DFT results

Cd2GeTe4 in I-4, on the lattice of Hg2GeTe4 by DFT-HSE06 => lowest zone-centre optic mode frequency (negative when imaginary) 44.94 1/cm